{"compound": "CuAu-I In0.5Al0.5As", "method": "r2SCAN+rVV10 shifted to the HSE06 gap", "refractive index at 589 nm (E ⊥ c)": 3.48, "refractive index along the c axis at 589 nm": 3.56}
{"compound": "rhombohedral CrRbS2", "space_group": "R-3m", "method": "r2SCAN shifted to the HSE06 gap", "refractive index at 589 nm (E ⊥ c)": 2.77, "refractive index along the c axis at 589 nm": 2.45}
{"compound": "rhombohedral BaLi3MnN3", "space_group": "R-3", "method": "r2SCAN shifted to the HSE06 gap", "refractive index at 589 nm (E ⊥ c)": 2.86, "refractive index along the c axis at 589 nm": 2.48}
{"compound": "NaBa2ReN4", "space_group": "P21/m", "method": "r2SCAN shifted to the HSE06 gap", "index of refraction along b at a wavelength of 589 nm": 2.35, "refractive index (589 nm, 24° from c)": 2.39, "index of refraction at 11° to the a-axis for a wavelength of 589 nm": 2.44}
{"compound": "AgHgS", "space_group": "C2/m", "method": "r2SCAN+rVV10 shifted to the HSE06 gap", "refractive index (589 nm, 47° from c)": 3.00, "index of refraction along b at a wavelength of 589 nm": 3.03, "index of refraction at 30° to the a-axis for a wavelength of 589 nm": 4.21}
{"compound": "CrAsS4", "space_group": "C2/m", "method": "r2SCAN+rVV10 shifted to the HSE06 gap", "refractive index (589 nm, 9° from c)": 3.36, "refractive index n for 589 nm light polarised nearly normal to the b–c plane": 2.95, "index of refraction at 589 nm for light polarized almost perpendicular to the ac-plane": 3.63}
{"compound": "tetragonal Ba3In2O5Se", "space_group": "P4/mmm", "method": "r2SCAN shifted to the HSE06 gap", "refractive index at 589 nm (E ⊥ c)": 2.19, "refractive index along the c axis at 589 nm": 2.35}
{"compound": "Ca2CrRuO6", "space_group": "P21/c", "method": "r2SCAN+U shifted to the HSE06 gap", "refractive index n for 589 nm light polarised nearly normal to the b–c plane": 3.31, "index of refraction along b at a wavelength of 589 nm": 3.36, "refractive index (589 nm, 7° from c)": 3.37}
{"compound": "monoclinic AsBiTe3", "space_group": "P21/m", "method": "r2SCAN+rVV10 shifted to the HSE06 gap", "index of refraction along b at a wavelength of 589 nm": 4.73, "refractive index n for 589 nm light polarised nearly normal to the b–c plane": 5.45, "refractive index (589 nm, 4° from c)": 6.23}
{"compound": "(NH4)2Cd3(SO4)3(OH)2·2H2O", "space_group": "Cmc21", "method": "r2SCAN+rVV10 shifted to the HSE06 gap", "index of refraction along a at a wavelength of 589 nm": 1.64, "index of refraction along b at a wavelength of 589 nm": 1.63, "refractive index along the c axis at 589 nm": 1.62}
{"compound": "orthorhombic LaS3Y", "space_group": "Pnma", "method": "r2SCAN+rVV10 shifted to the HSE06 gap", "index of refraction along a at a wavelength of 589 nm": 2.61, "index of refraction along b at a wavelength of 589 nm": 2.52, "refractive index along the c axis at 589 nm": 2.55}
{"compound": "monoclinic FeO9Sr3Ta2", "space_group": "C2/m", "method": "r2SCAN+U shifted to the HSE06 gap", "refractive index (589 nm, 40° from c)": 2.16, "n (λ = 589 nm, E at 14° to b)": 2.19, "index of refraction at 41° to the a-axis for a wavelength of 589 nm": 2.23}
{"compound": "monoclinic Br6In2K3Tl", "space_group": "C2/m", "method": "r2SCAN+rVV10 shifted to the HSE06 gap", "index of refraction along b at a wavelength of 589 nm": 2.00, "index of refraction at 49° to the a-axis for a wavelength of 589 nm": 2.00, "refractive index (589 nm, 35° from c)": 2.01}
{"compound": "Tl3Cd2SbO6", "space_group": "C2/m", "method": "r2SCAN shifted to the HSE06 gap", "refractive index n for 589 nm light polarised nearly normal to the b–c plane": 2.90, "refractive index (589 nm, 9° from c)": 2.95, "index of refraction along b at a wavelength of 589 nm": 2.97}
{"compound": "trigonal Br6PuRbY", "space_group": "P-31c", "method": "r2SCAN+rVV10 shifted to the HSE06 gap", "refractive index at 589 nm (E ⊥ c)": 1.31, "refractive index along the c axis at 589 nm": 1.78}
{"compound": "RbLiTeCl6", "space_group": "P312", "method": "r2SCAN shifted to the HSE06 gap with spin–orbit coupling", "refractive index at 589 nm (E ⊥ c)": 2.04, "refractive index along the c axis at 589 nm": 2.00}